Computed values

With PET-MAD-S 1.6 (machine-learned potential), we obtain for CaIn2SiGe (C2/m) a lowest optical phonon at the zone centre (negative if imaginary) of 50.68 cm⁻¹.